Calculated properties

With HSE06, we obtain for PbAg₂GeO₄ [No. 23] (P = 4 GPa) a mean electron mass of 0.66 electron masses.